At the PBEsol ΔSCF on r2SCAN+rVV10 geometries level, a surface N atom (bonded to H and Si, and to C of the adsorbate; 0.5 Å below the adsorbate-free surface's top heavy atom) beside reacted 3-hexyne (inserted into a surface Si-N bond) on amorphous Si3N4 slab terminated by NH2 (4.3 nm⁻²) and NH (4.3 nm⁻²) (θ = 0.86 nm⁻²) (remark: its lab check passed, but had no case like this; one small patch, and a learned potential made the glass; the surface is metastable, as it has a lower form; other products may be lower) shows an E_B(N 1s) (adsorbate-free surface E_vac = 0, calibrated to one experimental line) of 402.20 eV and a N 1s BE shift from the substrate signal of 1.04 eV.